hydroxylated monoclinic HfO2(-111) surface (2.3 terminal OH/nm², 2.3 bridging OH/nm²), surface O atom (bonded to Hf, and to Hf of the adsorbate; accepting an H bond from O; level with the adsorbate-free surface's top heavy atom) beside the adsorbed product of the step O-Hf(NEtMe)3* + O3 → O-Hf(NEtMe)2(NMeCHMe-OOOH)* (earlier: Hf(NEtMe)4 binds at O-H and loses NEtMe as HNEtMe), coverage 0.76 per nm² | PBEsol ΔSCF on r2SCAN+rVV10 geometries (remark: its lab check passed, but had no case like this; the product may have lower forms) | BE(O 1s) relative to E_vac of the surface prior to adsorption (single-line experimental calibration) 535.23 eV | O 1s binding energy shift relative to the substrate peak -0.12 eV
(101) surface of α-cristobalite SiO2 with a single-silanol density of 4.9 nm⁻², surface O atom (bonded to Si, and to Mo of the adsorbate; 0.3 Å below the adsorbate-free surface's top heavy atom) beside the adsorbed product of the step O-Mo(NMe2)3* → O-MoH(NMe2)2* + MeN=CH2 (earlier: Mo(NMe2)4 binds at O-H and loses NMe2 as HNMe2), coverage 0.61 per nm² | PBEsol ΔSCF on r2SCAN+rVV10 geometries (remark: its lab check passed, but had no case like this; not fully relaxed in its magnetic state; the product may have lower forms) | BE(O 1s) relative to E_vac of the surface prior to adsorption (single-line experimental calibration) 536.92 eV | O 1s binding energy shift relative to the substrate peak -1.02 eV
amorphous Al2O3 with 7.2 F atoms/nm², O atom (bonded to C, and to Al of the surface) of intact adsorbed acetylacetone (enol), coverage 0.90 per nm² | HSE06 ΔSCF on r2SCAN+rVV10 geometries (remark: its lab check passed, but had no case like this; one small patch, and a learned potential made the glass; the surface is metastable, as it has a lower form) | BE(O 1s) relative to E_vac of the surface prior to adsorption (single-line experimental calibration) 538.55 eV | O 1s binding energy shift relative to the substrate peak 0.83 eV